DFT results

## MoCp2Cl2 adsorbed on Mo(110) precovered with 9.1 CO per nm², in-plane cell area 1.75 nm²
rev-vdW-DF2 results
remark: an adsorbed state may be short-lived
shortest interfacial Cl–Mo bond, adsorbate Cl to surface Mo: 2.53 Å
length of the longest Mo-C bond within the adsorbed species: 2.39 Å
largest C-C bond length inside the adsorbate: 1.44 Å
length of the longest Mo-Cl bond within the adsorbed species: 2.63 Å

## Cl adatom on Cl-precovered (8.9 per nm²), Si-terminated Mo3Si(110), in-plane cell area 1.35 nm²
rev-vdW-DF2 results
remark: the layer rearranges into a higher form than its reference, and a lower one may exist
shortest interfacial Cl–Mo bond, adsorbate Cl to surface Mo: 2.33 Å